Simulation summary

compound	symmetry	case	functional	remark	result
SiHCl3 on Si-terminated tetragonal MoSi2(112) with 16.9 preadsorbed Si atoms/nm²	-	supercell area of 1.24 nm²	r2SCAN+rVV10//rev-vdW-DF2	the same calculation in rev-vdW-DF2 missed its lab check on clean surfaces; the surface itself rearranges; the layer rearranges into a lower form than its reference; the layer has a lower arrangement that the search missed	adsorption energy (negative if bound) -0.47 eV; change in adsorption energy from the clean surface (positive if weaker) -0.06 eV
α-cristobalite SiO2(101) surface with 4.9 single silanol groups per nm²	-	band of the Si-O stretch of O bonded to Hf and Si (mixed with the Hf-O stretch of O bonded to Hf and Si; one mode per cell) at the reacting site after the step O-HfCl3* + H2Se → O-HfCl2(SeH)* + HCl (earlier: HfCl4 binds at O-H and loses Cl as HCl), 1.6 nm² surface cell	HSE06-D3(BJ)	such values missed their lab check in r2SCAN+rVV10; the product may have lower forms	harmonic wavenumber 1035 cm-1
Ge-I	-	(N_Ge + C_Ge) complex, at the measured lattice, charge -3, C1 symmetry, local vibrational mode: the 5th highest of 5	DFT (r2SCAN)	-	isotope shift of the harmonic wavenumber (¹⁵N in place of ¹⁴N at the defect's N) -5.1 cm-1; isotope shift of the harmonic wavenumber (¹³C in place of ¹²C at the defect's C) -1.1 cm-1
monoclinic HfO2(-111) fluorinated to 18.3 F atoms/nm²	-	C atom (in CH3Al; bonded to 3 H and Al) of reacted AlHMe2 (split into CH3Al (on F) and CH4 (with no bond to the surface)), coverage = 0.76/nm2	r2SCAN ΔSCF on r2SCAN+rVV10 geometries	not checked against measurements; the surface is metastable, as it has a lower form; other products may be lower	core-level C 1s binding-energy shift (relative to C bonded to 3 H and Al in gaseous AlHMe2) 1.11 eV; initial-state part of the C 1s shift (relative to C bonded to 3 H and Al in gaseous AlHMe2) 1.82 eV; final-state (screening) part of the C 1s shift (relative to C bonded to 3 H and Al in gaseous AlHMe2) -0.71 eV
amorphous In-Zn oxide (In:Zn = 5:1)	-	O atom (neighbours Zn at 1.99 Å (which has 4 O), In at 2.10 Å (5 O), In at 2.20 Å (5 O), In at 2.38 Å (5 O); 3.97 Å from the defect) at an O vacancy (charge +2; the missing O was bonded to 4 In; nearest metals In at 2.2 Å, In at 2.2 Å, In at 2.4 Å, In at 2.4 Å and In at 3.0 Å)	LAK with a full core hole on r2SCAN geometries	such values missed their lab check; a learned potential made the glass	shift of the onset of the O K-edge absorption (relative to the same atom without the defect) -0.04 eV; shift of the centroid of the O K-edge absorption (relative to the same atom without the defect) -0.05 eV
zinc-blende InP	F-43m	Fe on In's site, charge -1, spin 2, about D2d symmetry, nucleus: In with 4 P at 2.56 Å, 8.34 Å from the atom with the most spin, mean of 4 alike	DD-PBE0 on HSE06 geometries	the isotropic part lacks core polarization	isotropic ¹¹⁵In hyperfine coupling a 3.08 MHz; axial ¹¹⁵In hyperfine coupling b (A∥ = a + 2b) 0.19 MHz
V2AlC	No. 194	La diffusion by exchange with a vacancy, replacing aluminum, with an aluminum-site vacancy as its partner	optB86b-vdW on r2SCAN geometries	not checked against measurements; activation energies built on it missed their lab check	migration barrier (within the (001) plane) 1.28 eV; top of the highest hop in which the guest moves (above the lowest guest-vacancy pair) 1.28 eV
monoclinic ZrO2	P21/c	Al on Zr's site next to a vacancy of O, charge +2, spin 1/2, on the O site with 3 Zr at a mean 2.09 Å, about C1 symmetry, nucleus: Zr with 6 O at 2.02 to 2.22 Å, 2.15 Å from the atom with the most spin	DD-PBE0 on HSE06 geometries	the isotropic part lacks core polarization	axial ⁹¹Zr hyperfine coupling b (A∥ = a + 2b) 0.49 MHz